Compound & Space group & Method & Result \\
\hline
(310)-oriented Ca2Zn(PO4)2 surface & #12 & r2SCAN & surface energy 0.5 J m-2 \\
Ra3SnO4 & Pmn21 & r2SCAN & volumetric mass density 8.17 g/cm^3; energy relative to competing phases 70 meV per atom; atomisation energy per atom 4.67 eV per atom \\